Computed values

Calculations on the aqueous conversion of [Mn(C2H3N3)2(H2O)4]²⁺ (octahedral, sextet, ligand bound by 2 ring N, protonated at ring N ×2) to [Mn(C2H3N3)2(H2O)3]²⁺ (trigonal bipyramidal, sextet, ligand bound by 2 ring N, protonated at ring N ×2) (balanced by liquid water; ligand, in any protonation state: 1,2,4-triazole) with PBE0-D3(BJ)/SMD//B3LYP-D4 with no outer waters (remark: not checked against measurements) yield a standard free energy change ΔG° at 25 °C of 14.7 kJ/mol.

With DD-PBE0 on HSE06 geometries, we obtain for the (Zr_Al + Be_Al) complex in wurtzite AlN (charge +1, spin 1/2, about C1 symmetry, nucleus: Zr with 5 N at 2.02 to 2.90 Å, part of the defect, 3.79 Å from the atom with the most spin) (remark: the isotropic part lacks core polarization) a ⁹¹Zr anisotropic hyperfine coupling constant b (A∥ = a + 2b) of -0.21 MHz.

With r²SCAN+rVV10, we obtain for a F monomer on Nb(110) (remark: this method missed its lab check on barriers) an adatom migration barrier for hopping in the most favorable direction of 0.233 eV.

With r²SCAN+rVV10, we obtain for a single N adatom on bare RuAl(110) (remark: not checked against measurements; the program warned about an electronic state; the slab's magnetism may be an artefact) an adsorption energy relative to the free atom (negative = bound) of -5.784 eV.

With r²SCAN+rVV10 on rev-vdW-DF2 geometries, we obtain for an ordered monolayer of the thiol C12H10S (R-SH → RS* + ½ H2, R = biphenyl-4-yl) on clean Ta(110) (4.35 molecules per square nanometre, with 2 in the computational cell) (remark: this kind of calculation missed its lab check; such changes were mostly too negative) a work function difference (coated minus uncoated) of -2.13 eV.

With r²SCAN, we obtain for an O atom (bonded to 3 Ga; 3.06 Å from the defect) at interstitial H (charge -1; as a hydroxyl; nearest metals Ga at 2.4 Å, Ga at 2.4 Å, Ga at 2.5 Å, In at 2.6 Å and Ga at 2.8 Å) in amorphous In-Ga-Zn-O (In:Ga:Zn = 1:4:1) (remark: not checked against measurements; a learned potential made the glass; metals trap two of the electrons, and in HSE06 such forms are almost never as stable as charge +1; includes a lasting rearrangement of the glass; without the cell's charged background, about 0.2 eV higher per unit of positive charge; with the core hole its sign may differ) an O 1s BE shift (initial state only) vs. mean O BE of the defect-free film of 0.27 eV and a ΔE_B(O 1s, initial state) with respect to the same site in the defect-free cell of 0.66 eV.

With rev-vdW-DF2, we obtain for BH2 on Cl/Ir(111) at an Cl precoverage of 7.8 atoms/nm² (periodic surface cell of 1.03 square nanometres) (remark: the layer rearranges into a higher form than its reference, and a lower one may exist; an adsorbed state may be short-lived; the search may have missed a lower arrangement of the layer) a net charge of the adsorbed species by Bader analysis of 0.29 e, a ΔΦ (after minus before adsorption) of -0.18 eV and a highest-frequency harmonic mode of the adsorbate of 2553 cm-1.

Calculations on the etch step (*Ge)GeH2Cl + H2O(g) → *GeH + GeH2Cl(OH)(g) (H2O breaking the last Ge-Ge back bond) on H/Ge(111) at a coverage of one H on every top-layer Ge atom (lateral cell size: 1.25 nm²) with HSE06-D3(BJ)//r²SCAN+rVV10 with a ωB97M-V cluster correction (remark: not checked against measurements) yield a binding energy of the reactant to the surface (negative if bound) of -0.21 eV, an E_rxn (non-interacting products minus non-interacting reactants) of 0.48 eV, a reaction energy from separated reactants to adsorbed products of 0.22 eV and an energy required to desorb the volatile reaction product of 0.26 eV.

Calculations on the (Va_Si + Zr_Si) complex in alpha-quartz SiO2 (spin state with total moment 1 μB for defect charge -1 and 0 μB for defect charge -2) with HISS (remark: the same atoms are lower as another defect; it has rearranged away from the named sites; such values missed their lab check) yield an emission linewidth at 0 K for electron capture by the -1 charge state of 0.71 eV and an emission linewidth at 0 K for hole capture by the -2 charge state of 0.70 eV.

With HSE06 ΔSCF on r²SCAN+rVV10 geometries, we obtain for a surface O atom (bonded to 2 Hf, and to S of the adsorbate; 0.9 Å below the adsorbate-free surface's top heavy atom) beside adsorbed atomic S on hydroxylated monoclinic HfO2(-111), with 2.3 terminal OH and 2.3 bridging OH per nm² (coverage 0.76 per nm²) (remark: its lab check passed, but had no case like this; a bond of the surface opens) a BE(O 1s) relative to E_vac of the surface prior to adsorption (single-line experimental calibration) of 536.68 eV and a XPS chemical shift of O 1s from the substrate component of 1.49 eV.

Calculations on a near-interface oxygen vacancy in the a-Al2O3/SnO(001) stack (0.8 Å from interface 2 in a-Al2O3, coordinated by 2 Al) with HISS (remark: one site in one model; one charge is only metastable; the same calculation in HSE06 missed its lab check) yield an E_t − E_v (+1/0), SnO of -0.24 eV.

Calculations on a metal-ferroelectric-metal stack of (001)-oriented Pca2_1 Hf0.5Zr0.5O2 and Si-terminated CoSi2(001) at zero bias (8 cation planes thick, ordered alloy, fluorite-type CoSi2 strained to fit the film, abrupt single-domain model, polarization counted from cubic fluorite, with 1/2 H added for each outermost cation at its top interface, polarized away from the top interface) with PBEsol with a finer k-mesh on r²SCAN+rVV10 geometries (remark: not checked against measurements; the electrode is strained by up to 5.1%; includes any change in the interface's reconstruction) yield a ΔE relative to the stoichiometric interface, H2 reference at 0 K, uncorrected of -0.45 eV per H added.

With harmonic transition-state theory on RPBE//rev-vdW-DF2, we obtain for the reaction TaCpN* → Ta(Cp)* + N* on N-terminated ε-TaN(10-11) (remark: the saddle has no imaginary mode on a rigid slab) a log10 of the forward rate constant in s⁻¹ at 200 °C of 3.1, a log10 of the forward rate constant in s⁻¹ at 300 °C of 4.8, a log10 of the forward rate constant in s⁻¹ at 400 °C of 6.0 and a log10 of the reverse rate coefficient in s⁻¹ per surface site at 300 °C, for unit coverages of the reacting species of 9.3.

Calculations on the WOF4·(CH3)3CNH2 reactant complex preceding gas-phase protolysis to WO((CH3)3CNH)F3 + HF (spin multiplicity 1) with ωB97X-D3(BJ) yield a S_rel (298 K, 1 bar, separated reactants as zero) of -173.5 J/(mol K) and a Σq_Hirshfeld (atoms of reactant 1) of -0.23 e.

Calculations on the reaction of the F⁻ anion with SiH2(OH)–Ge(SiH3)3 (model compound for SiGe) that cleaves the Si–Ge linkage in water (3 extra explicit H2O, [etchant] = 1 M, associative pathway) with ωB97M-V/SMD//B3LYP-D4 (remark: this method missed its lab check; no saddle was found, so a constrained structure stands in for it; in ωB97M-V/SMD it lies below a neighboring minimum, so is no barrier from that side) yield a G_rel(TS2) at 25 °C (Si–Ge bond rupture, isolated reactants = 0) of 16.6 kJ/mol.

With transition-state theory on HSE06-D3(BJ)//r²SCAN+rVV10, we obtain for the reaction Ga(C2H5)2* → GaC2H5* + H* + C2H4(g) (β-hydride elimination; the group's β H atom goes to a surface Ga atom that is three or more bonds from its site) at two bonded surface atoms (Ga-H and P-Ga(C2H5)2) on otherwise uncovered GaP(110) (computational cell spanning 1.25 nm^2) (remark: not checked against measurements; the products lie above the transition state) a barrier-crossing rate constant at 400 °C expressed as log10(k/s⁻¹) of 2.7, a barrier-crossing rate constant at 550 °C expressed as log10(k/s⁻¹) of 4.5 and a barrier-crossing rate constant at 700 °C expressed as log10(k/s⁻¹) of 5.7.

Calculations on the reaction O-AlH2(NMe3)* + H2O → O-AlH(OH)(NMe3)* + H2 (co-reactant's ligand exchange; following O-H* + AlH3(NMe3) → O-AlH2(NMe3)* + H2; the grafted Al is bonded to one O and one OH of the surface) on α-Al2O3(0001) hydroxylated to 15.3 bridging OH/nm² (computational cell spanning 1.37 nm^2) with HSE06-D3(BJ)//r²SCAN+rVV10 yield a slab LUMO energy relative to vacuum after the reaction step (any gaseous product removed) of -0.68 eV.

With RPBE on rescaled PBEsol geometries, we obtain for the C adatom on the (110) surface of W (Im-3m, cubic) (step-bound C with C–W bonds to 1 upper-edge, 1 terrace and 2 step-base atoms, C–C spacing 8.2 Å along the step, steps running along [1-11] between 11.6 Å terraces on non-reconstructed vicinal (5 4 -1)) (remark: not checked against measurements) an energy relative to the most stable terrace site of 0.23 eV.

With GGA-PBEsol, we obtain for HfO2:Sc (Pca2₁, 6.25% cation-site substitution, 1.56% of O sites vacant for charge balance) ((111) epitaxial film, -1% biaxial strain, alloy modeled by one Hf30Sc2O63 SQS, polarization reversal of 32 formula units along the lowest path found without constraints) (remark: not checked against measurements) a barrier height for polarization switching of 24.9 meV per formula unit.

Calculations on the Mn(CO)4 + H⁻ channel of DEA to gaseous MnH(CO)4 with CCSD(T)//ωB97X-D3(BJ) (remark: not checked against measurements; some of this molecule's thresholds have a large triples correction; a ground state's spin is unsure) yield a 0 K thermochemical threshold energy of 2.27 eV.

Calculations on a Re_Ga center in β-Ga2O3 (C2/m, monoclinic) (+1 charge state, spin-3/2, at the Ga site with 6 O neighbors at an average distance of 2.00 Å, near-Cs symmetry) with r²SCAN on HSE06 geometries yield an integrated spin density summed over all Ga sites of 0.09 electrons, an integrated spin density summed over all O sites of 0.66 electrons and an integrated spin density summed over all Re sites of 2.26 electrons.

With optB88-vdW//rev-vdW-DF2, we obtain for the reaction Al(N(CH3)2)2* + NiCl2* → Al(N(CH3)2)2Cl* + NiCl* on Al-terminated NiAl(100) (remark: this method puts whole depositions too far uphill) a reaction energy relative to isolated adsorbed species, without coadsorbate interactions of -0.43 eV.

Calculations on an O atom (bonded to 2 Ga and 1 Zn; 3.22 Å from the defect) at interstitial H (charge +1; as a hydroxyl; nearest metals Ga at 2.3 Å, Zn at 2.5 Å, Zn at 2.5 Å, Ga at 2.9 Å and Ga at 3.1 Å) in amorphous Ga-Zn oxide (Ga:Zn = 2:1) with LAK on r²SCAN geometries (remark: such values missed their lab check; a learned potential made the glass) yield a ¹⁷O quadrupolar coupling constant C_Q of 5.29 MHz.

Calculations on a Ga atom (with a share of the trapped electrons; neighbours O at 1.90, 1.99, 2.02 and 2.04 Å; nearest metal In at 2.85 Å; 1.82 Å from the defect) at an O vacancy (charge 0; the missing O was bonded to 1 In and 2 Ga; nearest metals In at 1.4 Å, Ga at 1.8 Å, Ga at 2.3 Å, In at 3.5 Å and In at 3.5 Å) in amorphous In-Ga-Zn-O (In:Ga:Zn = 3:1:1) with LAK ΔSCF on r²SCAN geometries (remark: not checked against measurements; a learned potential made the glass; it may ionize in a larger cell) yield a Ga 2p binding energy relative to the average for gallium in the defect-free film of -0.56 eV.

With ωB97M-V/SMD//B3LYP-D4, we obtain for water-induced Ta–O bond scission in aqueous TaO(OH)2-OTaO(OH)2 (a molecular model of Ta2O5) (+3 explicit H2O, pure H2O, hydrolysis) (remark: this method missed its lab check; the change with temperature is unreliable; the metal has fewer neighbors than in many solids, so may react far more easily than its film; the metal may hold too few waters; ωB97M-V's barriers on metals are below measured ones; forms with a further bridge, which can be much lower, were left out) a Gibbs free energy barrier at 80 °C (largest rise from the reactants or any preceding minimum) of 57.0 kJ/mol, a log10(k_Eyring/s⁻¹) per bond at 80 °C in pure water of 4.4, a Gibbs free energy barrier at 160 °C (largest rise from the reactants or any preceding minimum) of 58.6 kJ/mol and a log10(k_Eyring/s⁻¹) per bond at 160 °C in pure water of 5.9.

With r²SCAN+rVV10//rev-vdW-DF2, we obtain for *RhF6 → *RhF5 + *F on C2H5*-precovered Rh(111), 5.0 C2H5* nm⁻² (periodic surface cell of 1.01 square nanometres) (remark: the same calculation in rev-vdW-DF2 missed its lab check on clean surfaces' barriers; the energy of spin polarization is rev-vdW-DF2's; the slab's lower magnetic state isn't used) a transition-state energy relative to the adsorbed reactant of 1.11 eV.

With r²SCAN+rVV10, we obtain for the reaction Si-CH3 + H2S → Si-SH + CH4 of one molecule with one Si-CH3 bond in OSG network (SiCOH) of composition Si30C10O55H30 with a third as many CH3 groups as silicon atoms (one site picked for a low-lying TS, d(Si–C) = 1.84 Å, attacked Si bound to 3 O + 1 C, leaving C to 3 H + 1 Si, ∠Si–C–X = 111°, 111°, 111°) (remark: the glass is a bond-switching model) a zero-point energy correction to the pre-reaction complex energy (relative to the free gas and the empty glass) of 0.05 eV, a ZPE correction to the TS energy (relative to the gas-phase molecule and the empty glass) of 0.01 eV and a ZPE-corrected minus uncorrected reaction energy (relative to the free gas and the empty glass, by-product released to the gas phase) of 0.07 eV.

Calculations on the reaction HCOOH* → HCO* + OH* on Mo(110) precovered with 2.3 acac per nm² (1.75 nm² cell, acac: acetylacetonate) with r²SCAN+rVV10//rev-vdW-DF2 (remark: the same calculation in rev-vdW-DF2 missed its lab check on clean surfaces' barriers; the layer has a lower arrangement that the search missed; the clean surface's cell may differ in width) yield a TS energy shift, covered minus clean surface, gas-referenced of 0.85 eV.

With r²SCAN+rVV10//rev-vdW-DF2, we obtain for the surface reaction SiH2Cl2* → SiHCl2* + H* on silicon-terminated Mo3Si(110) precovered with 3.0 CO/nm² (periodic surface cell of 1.35 square nanometres) (remark: the same calculation in rev-vdW-DF2 missed its lab check on clean surfaces' barriers; the top lies below the separated reactants or products) a reverse barrier height, E_b,rev, from products at infinite separation on the surface of -0.05 eV, a transition-state energy referenced to the vapour-phase reactant of -1.42 eV and a TS energy shift, covered minus clean surface, gas-referenced of 0.06 eV.

With r²SCAN, we obtain for a Fe_Au center in Au (Fm-3m, cubic) a QTAIM atomic charge q(Fe) of 0.91 e, a Fe site moment, m(Fe) of 3.26 μB, a relaxation volume of -3.4 Å3 and a shortest iron-gold distance of 2.84 Å.

Calculations on GaP (F-43m) with S on 1.56% of the P sites (3.9×10²⁰ cm⁻³) (periodic array of neutral dopants, at the undoped r2SCAN lattice, no spin-orbit coupling) with TASK on r²SCAN geometries (remark: not checked against measurements) yield an ε_F − ε_c for rigid undoped-host bands at matched electron concentration of 0.146 eV and a Fermi-level density of states N(E_F) for the same number of electrons in rigid host bands of 4.2e+21 per eV per cm³.

With harmonic transition-state theory on r²SCAN+rVV10//rev-vdW-DF2, we obtain for the decomposition of adsorbed SiCl4 to adsorbed SiCl3 and adsorbed Cl on silicon-terminated C54 TiSi2(111) with 13.2 preadsorbed fluorine atoms per square nanometer (periodic surface cell of 1.36 square nanometres) (remark: the same calculation in rev-vdW-DF2 missed its lab check on clean surfaces' barriers; the layer has a lower arrangement that the search missed; the barrier may be too high, as the path starts above the reactants' lowest state; the surface itself rearranges; counts from the reactant's rearranged layer; the top may be too high, as its layer is in a higher form than the reactant's; the search may have missed a lower arrangement of the layer; may include a further rebuilding of the surface; the layer is metastable; may be too fast, as any rise to the separated fragments isn't counted) a base-10 logarithm of the reaction probability per incident gas molecule at 300 °C, if not blocked by the layer of -26.0.